a single Zn adatom on bare TiN(111), ending in Ti by r2SCAN+rVV10 (remark: this method missed its lab check on metal adatoms; the slab's magnetism may be an artefact) => energy change on adsorbing an isolated atom on the surface (negative if bound) -1.911 eV
Hf(N(CH3)2)2(NH3) adsorbed on Hf/N-terminated HfN(100) by rev-vdW-DF2 (remark: the program warned about an electronic state) => q_ads (Bader) -0.30 e, adsorption-induced work function shift Δφ for a surface area of 1.03 nm² per adsorbate -0.92 eV, top harmonic vibrational frequency of the adsorbed species 3429 cm^-1
a-InGaZnO (In:Ga:Zn = 3:1:1), Ga atom (bonded to 5 O; 3.49 Å from the defect) at an O vacancy holding one H (charge -1; as H on metal; the missing O was bonded to 2 In and 1 Zn; nearest metals In at 1.6 Å, In at 2.1 Å, In at 2.2 Å, Zn at 2.6 Å and Zn at 3.1 Å) by r²SCAN (remark: not checked against measurements; a learned potential made the glass; it may ionize in a larger cell; metals trap two of the electrons, and in HSE06 such forms are almost never as stable as charge +1; without the cell's charged background, about 0.2 eV higher per unit of positive charge; with the core hole its sign may differ) => Ga 1s BE shift (initial state only) vs. mean Ga BE of the defect-free film 0.06 eV, Ga 1s binding energy shift without final-state effects, relative to the same atom in the absence of the defect 0.04 eV
reaction CF3OO(g) + e⁻ → CF3⁺(g) + O2(g) + 2e⁻, parent molecule: trifluoromethylperoxyl radical by CCSD(T)//ωB97X-D3(BJ) (remark: not checked against measurements) => 0 K thermochemical limit for the reaction 10.71 eV
gaseous WCp(CO)⁺, triplet, cation of: carbonyl(cyclopentadienyl)tungsten by ωB97X-D3(BJ) => zero-point energy 2.534 eV
amorphous Al2O3 surface with an OH density of 7.2 nm⁻², reaction [C5H7O2]* + MoO2Cl2 → Cl* + [C5H7O2]MoO2Cl* at a full inhibitor layer of acetylacetone (enol) (bound by Hacac + OH* → C5H7O2* + H2O; 3.6 per nm²), A = 1.11 nm², P = 10 Pa by transition-state theory on HSE06-D3(BJ)//r2SCAN+rVV10 (remark: not checked against measurements; a product has no bond to the surface, and might desorb; from a constrained structure, not a true saddle; one patch of a glass that a learned potential made; the product can fall back, so it assumes a further step that takes 1 s; the slab has a lower form; with estimated vibrations) => log10 of net reaction events per site per second at 250 °C, disregarding competing reactions -8.3, log10 of net reaction events per site per second at 400 °C, disregarding competing reactions -6.6, log10 of net reaction events per site per second at 550 °C, disregarding competing reactions -5.8
initially bare Si0.5Ge0.5(100), with buckled dimers (p(2×2)), after adsorbing 3.3 Br per nm², reaction 1/2 Br2(g) → Br(surface), in-plane supercell area: 1.23 nm2 by RPBE//r2SCAN+rVV10 (remark: r2SCAN+rVV10 missed its lab check on metals; one random arrangement of the alloy) => avg. reaction energy, zero to current coverage -1.78 eV, mean energy of reaction for raising the coverage from 1.6 per nm² to this value -1.83 eV
otherwise unpassivated GaN(10-10) surface, reaction CH3* + H* → CH4(g) (recombinative desorption) at two top atoms that surface each other across a trough (Ga-CH3 and N-H), 1.32 nm² simulation cell by transition-state theory on RPBE//r2SCAN+rVV10 (remark: r2SCAN+rVV10 missed its lab check on barriers) => log10 of k in 1/s for the activated step at a temperature of 700 °C 5.9, log10 of k in 1/s for the activated step at a temperature of 900 °C 7.1, log10 of k in 1/s for the activated step at a temperature of 1100 °C 8.0
Al/Ir-terminated IrAl(110) with one Ir atom 0.3 Å below the surface replaced by Mg by r2SCAN+rVV10 on rescaled rev-vdW-DF2 geometries (remark: the same calculation in rev-vdW-DF2 missed its lab check on pure metals) => energy to replace one iridium atom with magnesium using the elemental solids as reservoirs 0.30 eV, energy of segregation from the corresponding site 4.4 Å deep to this site (negative if favorable) -1.74 eV
C6H19N4⁺ cation in water, singlet, protonated at amine N; ligand, in any protonation state: triethylenetetramine by B3LYP-D4/C-PCM with no outer waters => harmonic wavenumber of the highest-frequency mode 3573 cm^-1
4H-silicon carbide (P63mc), Y(C) center, at the 2a Wyckoff position with 4 Si nearest neighbours, average distance 1.89 Å by r2SCAN with HSE06 band edges (remark: this method missed its lab check on levels) => zero-phonon energy for hole capture at a centre of charge -1 2.61 eV, dFC (hole capture, initial charge state -1) 0.26 eV, average phonon energy for hole capture in charge state -1 73 meV, lower limit of the Huang-Rhys parameter for hole capture at q = -1 3.6, classical barrier ΔEb for non-radiative hole capture in the -1 charge state 5.24 eV, full width at half maximum of the emission band at 300 K for hole capture at charge -1 0.35 eV
hydroxylated m-ZrO2(-111) with 4.5 bridging OH/nm², reaction [C5H13O2Si]* + Ru(EtCp)2 → EtCp* + [C5H13O2Si]Ru(EtCp)* (Ru(EtCp)2 = bis(ethylcyclopentadienyl)ruthenium) at a full inhibitor layer of trimethoxy(propyl)silane (bound by Si(nPr)(OMe)3 + H* → SiC5H13O2* + CH4O; 2.3 per nm²), A = 1.33 nm², P = 10 Pa by transition-state theory on optB88-vdW//r2SCAN+rVV10 (remark: not checked against measurements; from a constrained structure, not a true saddle; the final products' energy is unknown; with estimated vibrations) => log10 of net reaction events per site per second at 150 °C, disregarding competing reactions -54.5, log10 of net reaction events per site per second at 250 °C, disregarding competing reactions -44.4, log10 of net reaction events per site per second at 350 °C, disregarding competing reactions -37.6